Calculated properties

Crystal  Symmetry  Method  B$_0$ [GPa]
RbCoO2  P63/mmc  AM05  138